First-principles data

LiCaMnF₆ in C2/c was studied in r2SCAN+U, where its m(Mn) equals 3.27 μ_B. Ni₃Fe(PO₄)₄ in Pm was studied in r2SCAN+U, where its m(Fe) equals 3.94 μ_B. ScMnPdPt in F4̄3m was studied in r2SCAN, where its m(Mn) equals 4.22 μ_B, its m(Pd) equals 0.14 μ_B and its m(Pt) equals 0.19 μ_B. Within r2SCAN, Sc₄HfCo₅ in P4/mmm is found to have a m(Hf) of -0.26 μ_B. NiMn₂S₄ in C2/m was studied in r2SCAN, where its m(Ni) equals -1.17 μ_B and its m(Mn) equals 3.63 μ_B. MnFe3 in Pm-3n was studied in r2SCAN, where its m(Mn) equals -3.24 μ_B and its m(Fe) equals 2.73 μ_B. CuCr₄O₁₂ in C2 was studied in r2SCAN+U, where its m(Cu) equals -0.58 μ_B. U6Co12Ge4C in Im-3m was studied in r2SCAN, where its m(U) equals -1.51 μ_B, its m(Co) equals 1.32 μ_B, its m(Ge) equals 0.06 μ_B and its m(C) equals 0.11 μ_B.